Simulation summary

According to r2SCAN ΔSCF on r2SCAN+rVV10 geometries, a surface Co atom (bonded to 9 Co, and to Cl of the adsorbate; level with the adsorbate-free surface's top heavy atom; one of 6 alike) beside reacted SOCl2 (split into S (on Co), O (on Co) and 2 × Cl (on Co)) on pristine Co(0001) (coverage 1.19 per nm²) (remark: its calibration, in a metal, may not carry over; other products may be lower; about the mean of a spin-split line) has a Co 2p3/2 core-level binding energy relative to E_F (calibrated against one experimental peak) of 778.26 eV.